Simulation summary

Crystal & Symmetry & Functional & Remark & Formation energy referenced to the P3m1 phases of K4SeSO6 and Rb4SeSO6 [meV atom⁻¹] \\
\hline
K3RbSeSO6 & P3m1, no. 156 & r2SCAN+D3(BJ) & doubtful: the cell and its end members may not have kept one structure & 24.77 \\
Rb3KSeSO6 & P3m1, no. 156 & PBEsol & doubtful: the cell and its end members may not have kept one structure & -12.44 \\